First-principles data

- Li2AgI3 (Cmc21): r2SCAN+rVV10 mean atomic volume 33 Å3/atom
- Ba3BiO5 (C2): HSE06 hybrid DFT theoretical E_g^dir 1.69 eV, theoretical band gap with SOC 0.73 eV
- CaZn2MnN16H32Cl8 (P2/m): r2SCAN+rVV10 crystallographic density D_x 2.18 g/cc, energy relative to competing phases 154 meV per atom, cohesive energy 3.40 eV/atom
- Sn5Te6 (R-3m): r2SCAN+rVV10 crystallographic density D_x 6.45 g/cc, energy relative to competing phases -2 meV per atom, cohesive energy 3.21 eV/atom, DOS(E_F) 0.42 per eV per atom